## cubic Y2O3 (Ia-3, No. 206), fluorine atom occupying an oxygen lattice site paired with a fluorine atom occupying an oxygen lattice site, charge -1, spin 1/2, about C1 symmetry, nucleus: Y with 4 O at 2.19 to 2.34 Å and 1 F at 2.34 Å, with the most spin
HSE06 hybrid DFT results
remark: hardly checked against measurements for such a metal; the orbital term is left out, and may be large; the isotropic part lacks core polarization
smallest-magnitude principal value of the ⁸⁹Y hyperfine tensor: -50.0 MHz
⁸⁹Y principal hyperfine coupling constant (intermediate in magnitude): -50.4 MHz
⁸⁹Y principal hyperfine coupling constant (largest in magnitude): -58.6 MHz